First-principles data

Calculations on O vacancy with added S near the amorphous Al₂O₃/amorphous InGaZnO₄ interface (0.2 Å from interface 1 on the amorphous InGaZnO₄ side) with TASK (remark: one site in one model; the passivant doesn't stay bonded at the defect; the defect moves or rebonds away from this site; includes a wider rearrangement of the stack; an unsure charge correction; its depth differs with its charge; the same calculation in HSE06 missed its lab check) yield a defect level (+6/+4) above E_V of a-InGaZnO₄ of 1.20 eV.
With HISS, we obtain for O vacancy with added N near the amorphous SiO₂/amorphous InGaZnO₄ interface (6.3 Å from interface 2 on the amorphous InGaZnO₄ side) (remark: one site in one model; the glass itself may hold the carrier; includes a wider rearrangement of the stack; the same calculation in HSE06 missed its lab check) a defect level (+2/-1) above E_V of a-InGaZnO₄ of 2.83 eV.
Calculations on interstitial O near the interface of amorphous HfO2 on amorphous InGaZnO4 (5.9 Å into the amorphous InGaZnO4 from interface 2, bonded to 1 In + 1 O + 1 Zn at charge 0, bonded to 1 Ga + 1 In + 1 Zn at charge -2) with HSE06 hybrid DFT (remark: one site in one model; the glass itself may hold the carrier; its depth differs with its charge; this method missed its lab check) yield a defect level (0/-2) above E_V of a-InGaZnO₄ of 1.89 eV, a CTL (0/-2) depth below the a-InGaZnO₄ CBM of 0.73 eV, a defect level (0/-2) above E_V of a-HfO₂ of 1.33 eV and a CTL (0/-2) depth below the a-HfO₂ CBM of 4.22 eV.